Simulation summary

transition-state theory on optB88-vdW//r2SCAN+rVV10 predicts that the reaction MoCl5 → MoCl4* + Cl* at a full inhibitor layer of aniline (bound by aniline + OH* → C6H6N* + H2O; 3.6 per nm²) on wurtzite CoO(0001) with 5.7 bridging OH per nm² (a model of native cobalt oxide) (1.40 nm² cell, gas at 10 Pa) (remark: not checked against measurements; from a constrained structure, not a true saddle; its electronic state is in doubt; the adsorbed precursor is ionized, so this holds only at about one per cell; the rate leaves out the wait in a deeper state, so may be far too fast; the top may be a constrained point on the way into the layer; this method nearly closes the oxide's gap; with estimated vibrations) has an Arrhenius parameter Ea for the rate constant from the adsorbed state at 400 °C of 0.63 eV, a log10(k/s⁻¹) from the adsorbed state at 400 °C of 7.8 and a log10 of the forward turnover frequency in s⁻¹ at 400 °C, neglecting the reverse reaction of 4.1.
DFT (r2SCAN) gives interstitial Cs in a-SiN:H with 20 at.% H (charge +1, Fermi level at mid-gap, mean over cells' lowest sites) (remark: not checked against measurements; the glass is a bond-switching model; the glass settled further in some cells; the guest binds to a flaw of the glass in some cells) a formation energy with μ_Cs = E(bulk Cs) of -0.76 eV and a dissolution energy with respect to a free Cs atom of -1.44 eV.
PBEsol ΔSCF on r2SCAN+rVV10 geometries predicts that a surface Pt atom (bonded to 9 Pt, and to 2 C of the adsorbate; 0.2 Å above the adsorbate-free surface's top heavy atom; one of 2 alike) beside the adsorbed product of the step RuCp2 → Ru(C5H5)* + C5H5* on bare Pt(111) slab (coverage 0.94 per nm²) (remark: its lab check passed, but had no case like this; the program warned about the relaxation's electronic state; the product may have lower forms) has a Pt 4f7/2 binding energy (referenced to the Fermi level, calibrated to one measured line) of 71.57 eV and a Pt 4f7/2 binding energy shift relative to the substrate peak of 0.51 eV.
r2SCAN+rVV10 on rescaled rev-vdW-DF2 geometries predicts that Si in place of one Ru atom 2.2 Å below the Ru/Si-terminated CsCl-type RuSi(110) surface (remark: the same calculation in rev-vdW-DF2 missed its lab check on pure metals; metastable, as a structure with a displaced host atom lies lower) has a Si_Ru defect formation energy with chemical potentials from solid Si and solid Ru of 2.86 eV and a segregation energy relative to the equivalent site 4.2 Å below the surface (negative if this site is favored) of -0.98 eV.
ωB97X-D3(BJ) gives gaseous MgFCl⁻ (doublet, anion of: chlorofluoromagnesium) a zero-point vibrational energy of 0.069 eV.
optB88-vdW//rev-vdW-DF2 predicts that Si-terminated PtSi(011) bearing a SiF adlayer (axes b < a < c) (1.58 nm² cell) (remark: not checked against measurements) has an adlayer energy of formation normalized per adsorbate, 0.6 adsorbates per nm², reference gases HF, SiH₄ and H₂ of -1.46 eV, an adlayer energy of formation normalized per adsorbate, 2.5 adsorbates per nm², reference gases HF, SiH₄ and H₂ of -1.57 eV, an adlayer energy of formation normalized per adsorbate, 7.6 adsorbates per nm², reference gases HF, SiH₄ and H₂ of -1.53 eV, an adlayer energy of formation normalized per adsorbate, 10.1 adsorbates per nm², reference gases HF, SiH₄ and H₂ of -1.47 eV, an adlayer energy of formation normalized per adsorbate, 11.4 adsorbates per nm², reference gases HF, SiH₄ and H₂ of -1.29 eV and an adlayer energy of formation normalized per adsorbate, 12.0 adsorbates per nm², reference gases HF, SiH₄ and H₂ of -1.21 eV.
HSE06 ΔSCF on r2SCAN+rVV10 geometries gives a C atom (in a molecule with no bond to the surface; bonded to 3 H and C; one of 4 alike) of intact adsorbed SiH2(NEt2)2 on amorphous SiO₂ bearing 4.1 silicon-bound CH₃ groups per square nanometer (coverage 0.69 per nm²) (remark: its lab check passed, but had no case like this; one small patch, and a learned potential made the glass) a C 1s core-level binding energy (CLBE, from the surface's pre-adsorption vacuum level, aligned to one measured peak) of 289.11 eV.
binary-encounter-Bethe (BEB) theory on Hartree-Fock orbitals with an ωB97M-V threshold predicts that gaseous P(NMe2)3 (name: tris(dimethylamino)phosphine) (remark: not checked against measurements) has a total electron-impact ionization cross section Q_ion(8 eV) of 0.109 Å², a total electron-impact ionization cross section Q_ion(10 eV) of 0.745 Å², a total electron-impact ionization cross section Q_ion(12 eV) of 1.74 Å², a total electron-impact ionization cross section Q_ion(15 eV) of 3.73 Å², a total electron-impact ionization cross section Q_ion(20 eV) of 9.09 Å² and a total electron-impact ionization cross section Q_ion(30 eV) of 17.5 Å².
B2GP-PLYP-D3(BJ)//ωB97X-D3(BJ) gives the gas-phase dissociative ionization e⁻ + Co(iPr-amd) → Co + iPr-amd⁺ (rearranged) + 2 e⁻ (iPr-amd: N,N'-diisopropylacetamidinato) (remark: not checked against measurements; spin-contaminated; an electronic state is unsure) a thermochemical reaction threshold ΔE(0 K) of 8.04 eV.
hybrid DFT (HSE06) gives strontium nickel germanide (SrNiGe₂) in Cmcm (r2SCAN structure, axes c < a < b) an areal ballistic conductance for transport normal to the (001) plane of 0.639 ×10¹⁵ S/m², an areal ballistic conductance for transport normal to the (100) plane of 0.516 ×10¹⁵ S/m², an areal ballistic conductance for transport normal to the (010) plane of 0.389 ×10¹⁵ S/m², an areal ballistic conductance for transport normal to the (110) plane of 0.515 ×10¹⁵ S/m², an areal ballistic conductance for transport normal to the (101) plane of 0.567 ×10¹⁵ S/m² and an areal ballistic conductance for transport normal to the (011) plane of 0.630 ×10¹⁵ S/m².
hybrid DFT (HSE06) predicts that V_Si in beta-silicon carbide (3C polytype, charge -1, spin 3/2, about Td symmetry, nucleus: Si with 4 C at 1.83 to 1.91 Å, 1.83 Å from the atom with the most spin, mean of 12 alike) (remark: the isotropic part lacks core polarization) has a ²⁹Si isotropic hyperfine coupling constant of 8.72 MHz and a ²⁹Si anisotropic HFCC A_aniso (A∥ = A_iso + 2A_aniso) of -0.19 MHz.
r2SCAN with HSE06 band edges gives interstitial H in α-Al2O3 in R-3c (remark: the host's gap may be too narrow) a (+/-) transition level above the valence band of 5.50 eV and a (+/-) transition level below the conduction band of 2.61 eV.